Calculated properties

crystal & system & functional & remark & result \\
\hline
Ru(0001), with a quarter layer of O in hcp hollows (2×2) & reaction HfCl4 → HfCl3* + Cl* at a full inhibitor layer of (dimethylamino)trimethylsilane (bound by SiMe3(NMe2) → SiC3H9* + C2H6N*; 1.1 per nm²), less one molecule per cell,, 1.76 nm² cell, gas at 10 Pa & transition-state theory on optB88-vdW//r2SCAN+rVV10 & not checked against measurements; the product can fall back, so it assumes a further step that takes 1 s; with estimated vibrations & common logarithm of the net per-site reaction rate in s⁻¹ at 150 °C, competition from other reactions ignored -3.3; common logarithm of the net per-site reaction rate in s⁻¹ at 250 °C, competition from other reactions ignored -2.6; common logarithm of the net per-site reaction rate in s⁻¹ at 350 °C, competition from other reactions ignored -2.1 \\
W(110) with a (2×1) overlayer of 0.5 ML O in threefold hollow sites & reaction MoCl5 → MoCl4* + Cl* at a full inhibitor layer of butanethiol (bound by BuSH → C4H9S* + ½ H2; 5.3 per nm²), less one molecule per cell,, 1.70 nm² cell & rev-vdW-DF2//r2SCAN+rVV10 & not checked against measurements; an unconfirmed saddle; the reference layer relaxed to a lower form & saddle-point energy relative to the isolated reactants -0.59 eV; change in transition-state energy due to the inhibitor (inhibited − uninhibited, most favorable site on each) 1.18 eV \\
amorphous HfO2 surface with an OH density of 6.7 nm⁻² & H2O adsorbed on a full inhibitor layer of butyltrihydroxysilane (bound by Si(nBu)(OH)3 + OH* → SiC4H11O3* + H2O; 4.2 per nm²), 1.19 nm² cell & rev-vdW-DF2//r2SCAN+rVV10 & r2SCAN+rVV10 missed its lab check on layers' densities and losses; one patch of a glass that a learned potential made; the reference surface relaxed to a lower form & molecular ΔE_ads (negative for binding) -0.80 eV \\
TiN (100), bare & reaction [C8H17O3P]H* + MoCl5 → [C8H17O3P]MoCl4* + HCl at a full inhibitor layer of octylphosphonic acid (bound by OctPO3H2 → PC8H18O3* + ½ H2; 5.0 per nm²), less one molecule per cell,, 1.78 nm² cell & rev-vdW-DF2//r2SCAN+rVV10 & not checked against measurements; an unconfirmed saddle & saddle-point energy relative to the isolated reactants 0.54 eV \\
amorphous SiO2 with 4.1 OH per nm² & reaction C8H18O3P* + H2O → OctPO3H2 + OH* at a full inhibitor layer of octylphosphonic acid (bound by OctPO3H2 + OH* → PC8H18O3* + H2O; 4.1 per nm²), 1.45 nm² cell & r2SCAN+rVV10 & this method missed its lab check on layers' densities and losses; one patch of a glass that a learned potential made; the reference surface relaxed to a lower form; the slab has a lower form & ΔE_rxn (separated reactants → adsorbed products) -0.35 eV; ΔE_r for non-interacting reactants going to non-interacting products 1.17 eV; energy of desorption of the volatile product 1.52 eV \\
bare Cu(111) slab & reaction HfCp2Me2 → HfC11H13* + CH3* (HfCp2Me2 = bis(cyclopentadienyl)dimethylhafnium) at a full inhibitor layer of pyridine (bound by pyridine → C5H4N* + ½ H2; 4.7 per nm²), 1.48 nm² cell, gas at 10 Pa & transition-state theory on r2SCAN+rVV10 & not checked against measurements; a structure isn't fully relaxed; a surface atom is drawn up, over an unknown barrier; from a constrained structure, not a true saddle; the final products' energy is unknown; the inhibitors move aside, over an unknown barrier; with estimated vibrations & common logarithm of the net per-site reaction rate in s⁻¹ at 150 °C, competition from other reactions ignored -56.9; common logarithm of the net per-site reaction rate in s⁻¹ at 250 °C, competition from other reactions ignored -46.4; common logarithm of the net per-site reaction rate in s⁻¹ at 350 °C, competition from other reactions ignored -39.2 \\